First-principles data

Task: estimate the r²SCAN+rVV10 result for Y₆Zr₃N₈F₂ (space group R-3m).
Answer: bulk modulus B0 144 GPa

Q: What does r2SCAN meta-GGA give for barium bismuth rhenium oxide (Ba₄Bi₃ReO₁₂) (space group R3c)?
A: The ΔEf is -2.13 eV/atom.

Q: What does r2SCAN meta-GGA give for ordered CaMgSe₀.₅S₁.₅ (space group P2/c)?
A: The shear elastic modulus is 43 GPa and the Young modulus is 107 GPa.

Task: estimate the r2SCAN meta-GGA result for FeCuAl2 (space group Fm-3m).
Answer: largest atomic magnetic moment 1.85 Bohr magnetons, volume magnetization μ0M 0.00 T, modulus of the electron spin polarization P(EF) 0.00 % and min(E_non-FM) − EFM -48 meV per magnetic atom

Task: estimate the r2SCAN meta-GGA result for Cs2Ag (space group P42/mnm).
Answer: cell volume per atom 73.5 Å³ per atom

Task: estimate the a fit to the RPA's screening (on r²SCAN's bands) result for ordered CdSe₀.₂₅S₀.₇₅ (space group Pmn2₁).
Answer: inverse screening length 1.21 Å⁻¹

Task: estimate the HSEsol result for Ag₈In₈SbTe₇S₇I (space group P1).
Answer: theoretical smallest direct band-gap energy Eg,dir 0.95 eV, density ρ 5.67 g/cm³ and formation energy with respect to competing phases 56 meV/atom

Q: What does r2SCAN meta-GGA give for interstitial He in Ba3SrRu2O9 (space group P63/mmc) (remark: in a cell of 60 atoms)?
A: The binding energy of a single interstitial He atom is -0.47 eV and the volume occupied by a single inserted He atom is 5.8 Å3.